DFT results

Calculations on W at the Σ3 (111)[1-10] STGB in bcc Mo (solute in place of Mo, solute density per area 1.45 nm⁻²) with DFT (r2SCAN) (remark: the solute's site lies off the boundary plane) yield a smallest distance between an tungsten atom and any molybdenum atom of 2.73 Å, a net atomic charge of the W solute from Bader analysis of -0.12 e and a dilation normal to the GB plane relative to the clean GB of 0.00 Å.